First-principles data

monolayer SiGeSeTe in the SnS structure (Si, Se above, Ge, Te below), lowest form kept from a search in a 2×2 cell, on the polar form's lattice, space group P1 / r2SCAN+rVV10 (remark: not checked against measurements; only roughly relaxed, and may have returned to the polar or another known form) / absolute electrostatic potential step across it 0.48 V / thickness from atomic positions (z$_{max}$ − z$_{min}$) 3.76 angstrom